Computed values

Within PBE+SOC, a sheet of MoReS4 (+4% biaxial strain in its plane) is found to have a density of electronic states g(E) within roughly 0.2 eV on either side of the Fermi level of 0.453 states/eV per atom.